{"compound": "am-Ga2O3", "system": "Ga atom (bonded to 4 O at 1.82 to 1.88 Å) (the lower in coupling of 2 such), sample 6, generated by quenching, no defect introduced", "method": "r2SCAN with semicore states", "remark": "such values missed their lab check; a learned potential made the glass; the sign means little, as η is near 1", "⁷¹Ga QCC (C_Q) [MHz]": -13.0}
{"compound": "amorphous indium gallium zinc oxide with an atomic ratio of In:Ga:Zn = 1:2:1", "system": "Ga atom (bonded to 5 O; 3.79 Å from the defect) at interstitial H (charge -1; as H on metal; nearest metals Zn at 1.6 Å, Zn at 1.8 Å, Zn at 2.9 Å, In at 3.3 Å and Ga at 3.5 Å)", "method": "HSE06 on r2SCAN geometries", "remark": "such values missed their lab check; a learned potential made the glass; usually not the lowest form at this charge; includes a lasting rearrangement of the glass", "⁷¹Ga QCC (C_Q) [MHz]": 34.8}
{"compound": "amorphous gallium zinc oxide with an atomic Ga:Zn ratio of 1:1", "system": "Ga atom (bonded to 4 O; 2.92 Å from the defect) at interstitial H (charge +1; as a hydroxyl; nearest metals Zn at 2.3 Å, Ga at 2.6 Å, Ga at 2.6 Å, Zn at 2.6 Å and Zn at 2.7 Å)", "method": "HSE06 on r2SCAN geometries", "remark": "such values missed their lab check; a learned potential made the glass", "⁷¹Ga QCC (C_Q) [MHz]": 10.4}
{"compound": "amorphous gallium zinc oxide with an atomic Ga:Zn ratio of 5:1", "system": "Ga atom (bonded to 5 O at 1.90 to 1.96 Å), sample 3, generated by quenching, no defect introduced", "method": "r2SCAN with semicore states", "remark": "such values missed their lab check; a learned potential made the glass", "⁷¹Ga QCC (C_Q) [MHz]": 20.5}
{"compound": "amorphous indium gallium zinc oxide with an atomic ratio of In:Ga:Zn = 1:3:6", "system": "Ga atom (bonded to 4 O; 3.86 Å from the defect) at interstitial H (charge -1; as a hydroxyl; nearest metals Ga at 2.3 Å, Zn at 2.3 Å, Zn at 2.6 Å, Zn at 2.7 Å and Zn at 2.8 Å)", "method": "LAK on r2SCAN geometries", "remark": "such values missed their lab check; a learned potential made the glass; metals trap two of the electrons, and in HSE06 such forms are almost never as stable as charge +1", "⁷¹Ga QCC (C_Q) [MHz]": 22.3}
{"compound": "amorphous indium gallium oxide with an atomic In:Ga ratio of 1:1", "system": "Ga atom (bonded to 4 O; 3.96 Å from the defect) at an O vacancy (charge +2; the missing O was bonded to 1 In and 2 Ga; nearest metals Ga at 2.1 Å, In at 2.3 Å, Ga at 2.4 Å, Ga at 3.0 Å and In at 3.5 Å)", "method": "r²SCAN", "remark": "such values missed their lab check; a learned potential made the glass", "⁷¹Ga QCC (C_Q) [MHz]": -16.9, "electric-field-gradient (EFG) asymmetry η": 0.48}
{"compound": "amorphous indium gallium zinc oxide with an atomic ratio of In:Ga:Zn = 2:3:1", "system": "Ga atom (bonded to 4 O; 3.15 Å from the defect) at an O vacancy (charge 0; the missing O was bonded to 3 In; nearest metals In at 1.4 Å, In at 2.1 Å, In at 2.2 Å, Ga at 3.1 Å and Zn at 3.3 Å)", "method": "HSE06 on r2SCAN geometries", "remark": "such values missed their lab check; a learned potential made the glass", "⁷¹Ga QCC (C_Q) [MHz]": -15.3}
{"compound": "amorphous indium gallium zinc oxide with an atomic ratio of In:Ga:Zn = 1:3:2", "system": "Ga atom (bonded to 4 O; 3.68 Å from the defect) at interstitial H (charge +1; as a hydroxyl; nearest metals Ga at 2.4 Å, In at 2.6 Å, Ga at 2.7 Å, Zn at 2.9 Å and Ga at 3.2 Å)", "method": "HSE06 on r2SCAN geometries", "remark": "such values missed their lab check; a learned potential made the glass", "⁷¹Ga QCC (C_Q) [MHz]": 23.0}
{"compound": "amorphous indium gallium zinc oxide with an atomic ratio of In:Ga:Zn = 2:1:3", "system": "Ga atom (bonded to 4 O; 2.90 Å from the defect) at an O vacancy (charge +2; the missing O was bonded to 2 In and 1 Zn; nearest metals In at 2.3 Å, In at 2.5 Å, Zn at 2.8 Å, Ga at 2.9 Å and Ga at 3.0 Å)", "method": "r²SCAN", "remark": "such values missed their lab check; a learned potential made the glass", "⁷¹Ga QCC (C_Q) [MHz]": 12.5, "electric-field-gradient (EFG) asymmetry η": 0.78}
{"compound": "amorphous In-Ga oxide (In:Ga = 1:2)", "system": "Ga atom (bonded to 5 O; 3.61 Å from the defect) at an O vacancy holding two H (charge 0; as two H on metals; the missing O was bonded to 2 In and 1 Ga; nearest metals Ga at 1.9 Å, Ga at 2.7 Å, In at 2.9 Å, Ga at 3.2 Å and In at 3.3 Å)", "method": "LAK on r2SCAN geometries", "remark": "such values missed their lab check; a learned potential made the glass", "⁷¹Ga QCC (C_Q) [MHz]": 23.1}
{"compound": "amorphous indium gallium oxide with an atomic In:Ga ratio of 1:5", "system": "Ga atom (bonded to 4 O; 3.67 Å from the defect) at an O vacancy (charge 0; the missing O was bonded to 1 In and 2 Ga; nearest metals In at 1.4 Å, Ga at 1.5 Å, Ga at 2.5 Å, In at 3.4 Å and Ga at 3.6 Å)", "method": "r²SCAN", "remark": "such values missed their lab check; a learned potential made the glass", "⁷¹Ga QCC (C_Q) [MHz]": -17.3, "electric-field-gradient (EFG) asymmetry η": 0.44}
{"compound": "amorphous phase of InGaZnO4 (270 K/ps quench)", "system": "Ga atom (bonded to 4 O; 3.16 Å from the defect) at interstitial H (charge +1; as a hydroxyl; nearest metals Ga at 2.4 Å, Zn at 2.5 Å, Ga at 3.2 Å, Ga at 3.3 Å and In at 3.4 Å)", "method": "HSE06 on r2SCAN geometries", "remark": "such values missed their lab check; a learned potential made the glass; the sign means little, as η is near 1", "⁷¹Ga QCC (C_Q) [MHz]": -10.1}
{"compound": "amorphous indium gallium zinc oxide with an atomic ratio of In:Ga:Zn = 4:1:1", "system": "Ga atom (bonded to 4 O; to 5 O without the defect; 2.49 Å from the defect) at interstitial H (charge -1; as a hydroxyl; nearest metals Ga at 2.5 Å, Ga at 2.5 Å, In at 2.6 Å, In at 2.7 Å and In at 2.8 Å)", "method": "LAK on r2SCAN geometries", "remark": "such values missed their lab check; a learned potential made the glass; the structure isn't a minimum in HSE06; metals trap two of the electrons, and in HSE06 such forms are almost never as stable as charge +1", "⁷¹Ga QCC (C_Q) [MHz]": -24.2}
{"compound": "amorphous indium gallium zinc oxide with an atomic ratio of In:Ga:Zn = 1:4:1", "system": "Ga atom (bonded to 4 O; to 5 O without the defect; 3.84 Å from the defect) at interstitial H (charge -1; as a hydroxyl; nearest metals Zn at 2.4 Å, Ga at 2.5 Å, In at 2.6 Å, Zn at 2.7 Å and Zn at 2.7 Å)", "method": "r²SCAN", "remark": "such values missed their lab check; a learned potential made the glass; it may ionize in a larger cell; metals trap two of the electrons, and in HSE06 such forms are almost never as stable as charge +1", "⁷¹Ga QCC (C_Q) [MHz]": 21.8, "electric-field-gradient (EFG) asymmetry η": 0.30}
{"compound": "amorphous gallium zinc oxide with an atomic Ga:Zn ratio of 1:5", "system": "Ga atom (bonded to 4 O at 1.82 to 1.92 Å), sample 7, generated by quenching, no defect introduced", "method": "LAK on r2SCAN geometries", "remark": "such values missed their lab check; a learned potential made the glass", "⁷¹Ga QCC (C_Q) [MHz]": 28.6}
{"compound": "amorphous indium gallium zinc oxide with an atomic ratio of In:Ga:Zn = 1:1:4", "system": "Ga atom (bonded to 4 O; 3.27 Å from the defect) at an O vacancy holding one H (charge -1; as H on metal; the missing O was bonded to 1 In, 1 Ga and 2 Zn; nearest metals Ga at 1.9 Å, Zn at 2.1 Å, In at 2.4 Å, Zn at 2.6 Å and In at 3.3 Å)", "method": "LAK on r2SCAN geometries", "remark": "such values missed their lab check; a learned potential made the glass; it may ionize in a larger cell; metals trap two of the electrons, and in HSE06 such forms are almost never as stable as charge +1", "⁷¹Ga QCC (C_Q) [MHz]": -13.6}
{"compound": "amorphous indium gallium zinc oxide with an atomic ratio of In:Ga:Zn = 10:1:1", "system": "Ga atom (neighbours O at 1.83, 1.85 and 1.87 Å; H at 1.64 Å; nearest metal Ga at 2.98 Å; 1.64 Å from the defect) at an O vacancy holding two H (charge +2; as one H on metal and a hydroxyl; the missing O was bonded to 2 Ga and 1 Zn; nearest metals Ga at 1.8 Å, Zn at 1.9 Å, Ga at 2.8 Å, Ga at 3.2 Å and In at 3.5 Å)", "method": "r²SCAN", "remark": "such values missed their lab check; a learned potential made the glass", "⁷¹Ga QCC (C_Q) [MHz]": -8.0, "electric-field-gradient (EFG) asymmetry η": 0.54}
{"compound": "amorphous In-Ga-Zn oxide (In:Ga:Zn = 2:1:1)", "system": "Ga atom (bonded to 4 O; 3.43 Å from the defect) at an O vacancy holding one H (charge -1; as H on metal; the missing O was bonded to 1 In, 1 Ga and 1 Zn; nearest metals Ga at 1.5 Å, In at 1.9 Å, Zn at 2.4 Å, Ga at 3.4 Å and Ga at 3.6 Å)", "method": "r²SCAN", "remark": "such values missed their lab check; a learned potential made the glass; it may ionize in a larger cell; metals trap two of the electrons, and in HSE06 such forms are almost never as stable as charge +1", "⁷¹Ga QCC (C_Q) [MHz]": 18.7, "electric-field-gradient (EFG) asymmetry η": 0.46}
{"compound": "amorphous gallium zinc oxide with an atomic Ga:Zn ratio of 2:1", "system": "Ga atom (bonded to 4 O at 1.78 to 1.92 Å), sample 4, generated by quenching, no defect introduced", "method": "LAK on r2SCAN geometries", "remark": "such values missed their lab check; a learned potential made the glass", "⁷¹Ga QCC (C_Q) [MHz]": 18.2}
{"compound": "amorphous indium gallium oxide with an atomic In:Ga ratio of 2:1", "system": "Ga atom (bonded to 5 O; 3.74 Å from the defect) at an O vacancy (charge +2; the missing O was bonded to 2 In and 2 Ga; nearest metals In at 2.1 Å, Ga at 2.2 Å, In at 2.2 Å, Ga at 2.5 Å and Ga at 3.7 Å)", "method": "HSE06 on r2SCAN geometries", "remark": "such values missed their lab check; a learned potential made the glass", "⁷¹Ga QCC (C_Q) [MHz]": 11.6}
{"compound": "amorphous indium gallium zinc oxide with an atomic ratio of In:Ga:Zn = 3:1:1", "system": "Ga atom (bonded to 5 O at 1.85 to 2.31 Å), sample 6, generated by quenching, no defect introduced", "method": "r2SCAN with semicore states", "remark": "such values missed their lab check; a learned potential made the glass", "⁷¹Ga QCC (C_Q) [MHz]": -23.4}
{"compound": "amorphous indium gallium zinc oxide with an atomic ratio of In:Ga:Zn = 3:2:1", "system": "Ga atom (bonded to 5 O at 1.86 to 2.20 Å), sample 8, generated by quenching, no defect introduced", "method": "r2SCAN with semicore states", "remark": "such values missed their lab check; a learned potential made the glass; the sign means little, as η is near 1", "⁷¹Ga QCC (C_Q) [MHz]": -4.2}
{"compound": "amorphous gallium zinc oxide with an atomic Ga:Zn ratio of 1:2", "system": "Ga atom (bonded to 4 O; 3.93 Å from the defect) at an O vacancy (charge +2; the missing O was bonded to 1 Ga and 2 Zn; nearest metals Zn at 1.8 Å, Ga at 1.9 Å, Zn at 2.2 Å, Ga at 3.1 Å and Zn at 3.4 Å)", "method": "r²SCAN", "remark": "such values missed their lab check; a learned potential made the glass; includes a lasting rearrangement of the glass", "⁷¹Ga QCC (C_Q) [MHz]": 12.7, "electric-field-gradient (EFG) asymmetry η": 0.51}